Computed values

r2SCAN+rVV10 run on 2H graphite (C), +3.38% shear strain between [1-100] and [11-20] finished: strain energy per atom = 14.24 meV atom⁻¹, shear stress = 15.44 GPa
MACE-MPA-0 (machine-learned potential) run on IrCo5 [#65], -3% uniaxial strain along [100], other dimensions held finished: strain energy per atom = 11.05 meV atom⁻¹, uniaxial stress (tension positive) = -10.43 GPa
PET-MAD-S 1.6 (machine-learned potential) run on Sr2HfRuO6 [#127], +2% biaxial strain in the (001) plane, other dimensions held finished: strain energy per atom = 11.63 meV atom⁻¹, avg. in-plane stress (+ = tension) = 6.963 GPa
SevenNet-0+D3(BJ) (machine-learned potential) run on Ba2ZrTiO6 [#123], -2.4% biaxial strain in the (110) plane finished: strain energy per atom = 17.96 meV atom⁻¹, avg. in-plane stress (+ = tension) = -8.960 GPa
DFT (PBEsol) run on NaMnO2 [#2], -2.4% biaxial strain in the (001) plane (remark: doubtful) finished: strain energy per atom = 10.02 meV atom⁻¹
DFT-LDA run on CdZnO2 [#115], -2.4% biaxial strain in the (001) plane finished: strain energy per atom = 3.171 meV atom⁻¹, avg. in-plane stress (+ = tension) = -1.602 GPa
DFT (PBEsol) run on Zn2Ga3AlO8 [#166], +1.5% biaxial strain in the (0001) plane finished: strain energy per atom = 5.165 meV atom⁻¹, avg. in-plane stress (+ = tension) = 5.593 GPa
MACE-MPA-0 (machine-learned potential) run on tetragonal SrRuO3 [#140], -1.6% biaxial strain in the (001) plane finished: strain energy per atom = 3.561 meV atom⁻¹, avg. in-plane stress (+ = tension) = -2.905 GPa
MACE-MPA-0+D3(BJ) (machine-learned potential) run on In8Se7S [P3m1], +0.75% shear strain between [11-20] and [0001] (remark: doubtful) finished: strain energy per atom = 0.049 meV atom⁻¹, shear stress = 0.072 GPa
r2SCAN meta-GGA run on Sn2Si7C [P1], +2.4% biaxial strain in the (001) plane finished: strain energy per atom = 12.49 meV atom⁻¹, avg. in-plane stress (+ = tension) = 4.078 GPa
DFT (PBEsol) run on InGaAl4N6 [Cm], -2.25% uniaxial strain along [010] finished: strain energy per atom = 5.241 meV atom⁻¹, uniaxial stress (tension positive) = -6.516 GPa
DFT (PBE) run on NaLi7O4 [P-43m], +3% shear strain between [110] and [001] finished: strain energy per atom = 0.439 meV atom⁻¹, shear stress = 0.495 GPa